Computed values

compound  space group  theory  spontaneous polarization Ps [μC/cm²]
rhombohedral silver chromium diselenide  R3m  r2SCAN+rVV10, at 0 K, by one route  13.6
monoclinic NaSiO₂(OH)  P2₁  r2SCAN+rVV10, at 0 K, by one route  5.2